Simulation summary

We ran LDA on a two-dimensional crystal of Sb<sub>2</sub>O<sub>2</sub>ClBr and found that its electron effective mass is 0.25 m0.

When a two-dimensional crystal of Zn<sub>2</sub>NBr (strained +2% along both in-plane axes) is calculated with LDA, the lowest optical phonon frequency at Γ (imaginary shown as negative) is 75.50 1/cm.

When Cd<sub>4</sub>HgTe<sub>5</sub> in Imm2, orthorhombic (under uniaxial strain of +1% in the [100] direction) is calculated with Stillinger-Weber (force field), the energy relative to the unstrained structure is 0.535 meV atom⁻¹ and the uniaxial stress (tension positive) is 0.512 GPa.

When InGa<sub>6</sub>AlN<sub>8</sub> in Pm, monoclinic ((010)-plane biaxial strain: -1%) is calculated with PET-OMat-S (machine-learned potential), the mean atomic volume is 11.9 Å3/atom.

When tetragonal YC<sub>2</sub> in I4/mmm, tetragonal is calculated with LDA, the mean density of states in a window of roughly ±0.2 eV centred on E<sub>F</sub> is 0.250 states/eV per atom and the ⟨v<sub>F</sub>⟩ is 9.496 10⁵ m/s.

We ran r2SCAN on a sheet of TiSSe (+2.4% uniaxial strain in its plane, at right angles to a shortest lattice vector, other dimensions held) and found that its EA is 5.56 eV.

When Sc<sub>4</sub>InN<sub>5</sub> in Immm, orthorhombic ((010)-plane biaxial strain: +1.6%, cell clamped out of plane) is calculated with PET-OMat-S (machine-learned potential), the energy relative to the unstrained structure is 7.961 meV atom⁻¹ and the mean biaxial stress (tension positive) is 6.448 GPa.

When PbSnS<sub>2</sub> in Cm, monoclinic ((010)-plane biaxial strain: -4.5%) is calculated with PBEsol, the calculated E<sub>g</sub> is 0.00 eV. In the lab, unstrained PbSnS2 (Pnma) shows an optical gap of 1.05 eV.